DFT results

optB88-vdW//r²SCAN+rVV10 gives the reaction [C2H3O2]* + MoOCl4 → Cl* + [C2H3O2]MoOCl3* at a full inhibitor layer of acetic acid (bound by AcOH + OH* → C2H3O2* + H2O; 5.4 per nm²), less one molecule per cell, on amorphous Al2O3 with 7.2 OH per nm² (1.11 nm² cell) (remark: not checked against measurements; one patch of a glass that a learned potential made; the reference layer relaxed to a lower form; the slab has a lower form) a ΔE_TS (vs. separated reactants) of 0.97 eV, an E_TS − E_IS, with the adsorbed state as initial state (IS) of 1.97 eV and a ΔE, separated reactants → adsorbed products of -0.10 eV.

binary-encounter-Bethe (BEB) theory on Hartree-Fock orbitals with an ωB97M-V threshold gives gaseous WH2F3 (name: trifluorodihydridotungsten) (remark: not checked against measurements; Hartree-Fock's electronic state may differ from DFT's) a total ionization cross section at an incident electron energy of 70 eV of 7.12 Å², a total ionization cross section at an incident electron energy of 100 eV of 7.51 Å², a total ionization cross section at an incident electron energy of 200 eV of 6.74 Å², a total ionization cross section at an incident electron energy of 500 eV of 4.39 Å² and a total ionization cross section at an incident electron energy of 1000 eV of 2.78 Å².

LAK on r²SCAN geometries gives an O atom (bonded to 2 Ga and 1 Zn; 2.83 Å from the defect) at an O vacancy holding one H (charge +1; as H on metal; the missing O was bonded to 1 In and 3 Zn; nearest metals Zn at 1.9 Å, Zn at 1.9 Å, Zn at 2.3 Å, In at 2.4 Å and Ga at 3.6 Å) in amorphous InGaZnO4 (cooled at 270 K/ps) (remark: such values missed their lab check; a learned potential made the glass; the sign means little, as η is near 1) a ¹⁷O quadrupolar coupling constant C_Q of 2.55 MHz.

r²SCAN+rVV10 predicts that atomic hydrogen on fluorine-terminated silicon (111) with one fluorine per top-layer silicon atom (0.87/nm² coverage) (remark: an idealized termination; a bond of the surface opens) has a surface distortion energy of 2.06 eV, an interaction energy of the deformed adsorbate and surface of -3.06 eV, a ΔE_c,nl on adsorption (nonlocal dispersion term) of -0.04 eV, a zero-point vibrational energy difference upon adsorption of 0.21 eV and a highest harmonic wavenumber of the adsorbate of 2128 cm⁻¹.

r²SCAN+rVV10 gives tBuOH adsorbed on Si0.5Ge0.5(100)-(2×1), with one H on each dimer atom (coverage 0.82 per nm², intact) (remark: not checked against measurements; one random arrangement of the alloy; at best metastable, as a reacted form is lower in r2SCAN+rVV10) a binding energy to the surface (negative if bound) of -0.35 eV.

r2SCAN predicts that Pd_i in PdAl [P213] (remark: not checked against measurements) has an effective defect formation energy in the stoichiometric compound at 300 °C of 3.42 eV.

harmonic transition-state theory on RPBE//rev-vdW-DF2 predicts that WBr2* + H* → WBr* + HBr* on W(110) (remark: probably too high; only an estimate, as no saddle converged) has a log10 of the site-normalized forward rate constant in s⁻¹ at unit coverages, 200 °C of -10.2, a log10 of the site-normalized forward rate constant in s⁻¹ at unit coverages, 300 °C of -5.8, a log10 of the site-normalized forward rate constant in s⁻¹ at unit coverages, 400 °C of -2.6 and a log10 of the backward rate constant in site⁻¹ s⁻¹ at 300 °C and unit coverages of 12.0.

r²SCAN+rVV10//rev-vdW-DF2 predicts that Ir(CH2CHCH2)(CO)3* + O* → Ir(CH2CHCH2)(CO)2* + CO2* on Ir(211) (remark: this method puts whole depositions too far uphill) has a reaction energy E_rxn, non-interacting separate adsorbates of -1.10 eV.